Calculated properties

an ordered AgCl$_{0.6}$Br$_{0.4}$(100) slab [Immm] (3.9 Å thin film) was studied in LDA (remark: doubtful: it includes the strain energy of another functional's geometry), where its surface energy per unit area equals 0.3 J m-2. Within PBE, the neutral Bi vacancy (site 2 of 2) in FeBi$_{2}$ScO$_{6}$ [R3] (supercell size: 30 atoms) is found to have a theoretical largest energy gap near the Fermi level of 0.239 eV and a theoretical energy of the lowest unoccupied state relative to the highest occupied state of 0.000 eV. Within PBE+rVV10L, a sheet of In2SeS [R3m] (4 layers) (remark: doubtful) is found to have an E$_{vac}$ − E$_{CBM}$ of 4.6 eV. The neutral Zn vacancy in defect chalcopyrite zinc indium selenide (-1% biaxial strain in the (001) plane, 35-atom supercell) was studied in PBE (remark: doubtful: the moment doesn't fit the electron count, so bands are partly filled on this k-mesh), where its total magnetic moment per cell equals 1.501 μ_B and its maximum local spin moment equals 0.180 μ_B. Al2In2GaP3As2 [Pm] was studied in PBE (remark: doubtful: it includes the strain energy of another functional's geometry), where its E$_{form}$ equals -0.4 eV atom⁻¹. Ta on the Nb site (site 2 of 2) in ordered Na$_{0.5}$Li$_{0.5}$NbO$_{3}$ [R3] (1 in every 8 substituted) was studied in MACE-MPA-0 (machine-learned potential), where its energy of substitution equals -1.2 eV. Within LDA, the neutral Al vacancy in GaAlO$_{3}$ [R3c] (40-atom cell, μ$_{i}$ = μ$_{i}$(pure element)) is found to have a formation energy of 13.1 eV. Within PBE, Y2SeTe2 [Amm2] is found to have a volume per atom of 36 Å3/atom.